[PBE] ThSi2-type barium digermanide (110) surface, 5.0 Å film (remark: doubtful: it includes the strain energy of another functional's geometry): surface energy = 0.5 J/m2
[r2SCAN] TiAl (P4/nmm), (100) surface, 8.4 Å film: surface energy = 1.6 J/m2
[PET-OMat-S (machine-learned potential)] MnNi2Si (110) surface (Fm-3m, #225), 8.1 Å film: surface energy = 1.5 J/m2
[SevenNet-0 (machine-learned potential)] Pt2GeSi (100) surface (Pmn21, #31), 5.4 Å film: surface energy = 0.9 J/m2
[PBEsol] Li3Cl2I (I4/mmm), (110) surface, 8.2 Å film: surface energy = 0.1 J/m2
[r2SCAN] tantalum pentoxide (010) surface (Pmmn, #59), 6.5 Å film: surface energy = 0.8 J/m2
[r2SCAN] Ga5P4As (11-20) surface (R3m, #160), 3.9 Å film (remark: doubtful: it includes the strain energy of another functional's geometry): surface energy = 0.7 J/m2
[PBE] TaNbP2 (11-20) surface (P-6m2, #187), 6.6 Å film (remark: doubtful: it includes the strain energy of another functional's geometry): surface energy = 2.5 J/m2
[PBEsol] RuCoSi4 (110) surface (C2/m, #12), 7.1 Å film: surface energy = 2.0 J/m2
[SevenNet-l3i5 (machine-learned potential)] Ni (Fm-3m), (001) surface, 5.2 Å film: surface energy = 2.1 J/m2 [experiment: Ni (Fm-3m): mean surface energy 2.28 J/m² (crystal-vapor)]
[PBEsol] MoWSi4 (010) surface (Cmmm, #65), 11.7 Å film: surface energy = 2.7 J/m2
[r2SCAN] rock-salt thorium mononitride (001) surface (Fm-3m, #225), 7.7 Å film: surface energy = 1.3 J/m2
[SevenNet-0 (machine-learned potential)] RuNiAl2 (110) surface (P4/mmm, #123), 10.5 Å film: surface energy = 1.7 J/m2
[PBE] NiPt (11-20) surface (P-6m2, #187), 9.5 Å film: surface energy = 1.8 J/m2
[r2SCAN] Al2PAs (11-20) surface (P3m1, #156), 6.0 Å film (remark: doubtful: it includes the strain energy of another functional's geometry): surface energy = 0.9 J/m2
[rSCAN] lithium hexafluoroplatinate(IV) (P42/mnm, #136), (001) facet, 13.7 Å film (remark: doubtful: it includes the strain energy of another functional's geometry): surface energy = 0.4 J/m2
[revPBE] α-LiAlO2 (R-3m), (11-20) surface, 7.1 Å film (remark: doubtful: it includes the strain energy of another functional's geometry): surface energy = 2.1 J/m2
[rev-vdW-DF2] Zn2SSe (R3m), (11-20) surface, 4.0 Å film (remark: doubtful: it includes the strain energy of another functional's geometry): surface energy = 0.4 J/m2
[PBEsol+D3(BJ)] strontium carbonate (110) surface (Pnma, #62), 8.4 Å film: surface energy = 1.0 J/m2
[PET-OMAD-S+D3(BJ) (machine-learned potential)] CdS (P63/mmc), (10-10) surface, 13.2 Å film: surface energy = 0.9 J/m2
[LDA] aluminum antimonide (110) surface (Cmcm, #63), 16.7 Å film (remark: doubtful: it includes the strain energy of another functional's geometry): surface energy = 0.6 J/m2
[PBEsol] TiPtSi2 (Pmn21), (100) surface, 6.0 Å film: surface energy = 1.3 J/m2
[PBEsol] TiVO4 (010) surface (Cmmm, #65), 13.2 Å film (remark: doubtful: it includes the strain energy of another functional's geometry): surface energy = 0.5 J/m2
[PBEsol] scheelite-type NaO4I (001) surface, 11.7 Å film: surface energy = 0.2 J/m2
[PW91] CoIr2 (0001) surface (P-3m1, #164), 19.1 Å film (remark: doubtful: it includes the strain energy of another functional's geometry): surface energy = 2.0 J/m2
[PBE+D3(BJ)] wurtzite boron phosphide (10-10) surface, 16.5 Å film (remark: doubtful: it includes the strain energy of another functional's geometry): surface energy = 1.9 J/m2
[PET-OMAD-S (machine-learned potential)] chalcopyrite copper indium sulfide (110) surface (I-42d, #122), 7.8 Å film: surface energy = 0.5 J/m2
[PBEsol] PdNiSi2 (010) surface (Pmc21, #26), 5.9 Å film (remark: doubtful: it includes the strain energy of another functional's geometry): surface energy = 2.1 J/m2
[PET-MAD-S 1.6 (machine-learned potential)] AgCuAl2 (Imm2), (100) surface, 4.4 Å film: surface energy = 1.3 J/m2
[PET-OMAD-S (machine-learned potential)] Re3N (11-20) surface (P-6m2, #187), 5.6 Å film: surface energy = 3.6 J/m2
[r2SCAN+D4] In2AlP2Sb (010) surface (Imm2, #44), 4.3 Å film (remark: doubtful: it includes the strain energy of another functional's geometry): surface energy = 0.6 J/m2
[rigid-ion Morse (force field)] SnGeO4 (100) surface (Cmmm, #65), 9.8 Å film: surface energy = 2.2 J/m2